Computed values

## purple plague (AuAl2) in Fm-3m, fluorite structure, (001)[110] shear, other stress components relaxed
RPBE results
true shear stress at a shear strain of 1.4%: 0.65 GPa
true shear stress at a shear strain of 3.5%: 1.56 GPa
true shear stress at a shear strain of 7%: 3.24 GPa
true shear stress at a shear strain of 10.5%: 4.98 GPa

## cobalt (Co) in P63/mmc, (11-20)[0001] shear loading, all other σ_ij = 0
PBEsol results
remark: past the first instability in PBEsol
true shear stress at a shear strain of 12.2%: 10.9 GPa
true shear stress at a shear strain of 14%: 11.5 GPa
true shear stress at a shear strain of 15.5%: 11.7 GPa
true shear stress at a shear strain of 17.5%: 11.4 GPa
true shear stress at a shear strain of 21%: 8.29 GPa